At the optB86b-vdW level, orthorhombic Li2TaN2F in #59 shows a theoretical density of 6.84 g/cm³ and a formation energy with respect to competing phases of 22 meV atom⁻¹.

According to DFT (r2SCAN), orthorhombic TlTiTaO5(001) surface in #62 has a surface formation energy of 0.26 J/m^2.

At the DFT (r2SCAN) level, trigonal Mn4FeGe3(0001) surface in #162 shows a vacuum work function of 4.14 eV.

At the r²SCAN+rVV10 level, tetragonal BaCdBi2(118) surface in #139 shows a vacuum work function of 3.49 eV.

At the hybrid DFT (HSE06) level, ilmenite MgSnO3 shows a lattice thermal conductivity along the most conductive direction at 300 K from the Boltzmann transport equation with HSE06 of 13.24 W/m·K.

At the DFT (r2SCAN) level, orthorhombic PtGe4(010) surface in #68 shows a vacuum work function of 4.73 eV.

According to G0W0 from r²SCAN, hexagonal CsMo3S3 in #176 has an electron inelastic mean free path λ at 5 eV in the G0W0 approximation of 2.0 nm.

At the r²SCAN+rVV10 level, orthorhombic Zn3MoN4 in #31 shows a B0 of 165 GPa.